Computed values

Formula & System & Method & Remark & Ir-F distance in the transition state (breaking bond) [Å] & Magnitude of the transition state's imaginary frequency (rigid slab) [cm-1] & Net Bader charge on the adsorbate in the transition state [e] & Zero-point correction to the forward barrier [eV] \\
\hline
dissociation of adsorbed IrF6 into adsorbed IrF5 and F on Si-precovered Ir(111) (7.8 Si atoms per nm²) & supercell area of 1.03 nm² & rev-vdW-DF2 & the surface itself rearranges; further bonds break past the saddle & 2.41 & 61 & -2.50 & -0.01 \\
decomposition IrF3* → IrF2* + F* over Si-terminated IrSi(011), indexed with b < a < c & - & rev-vdW-DF2 & further bonds break past the saddle & 2.24 & 239 & -1.68 & -0.03 \\